When η-Nb3Ni2Si is calculated with r2SCAN, the formation energy is -0.42 eV/atom.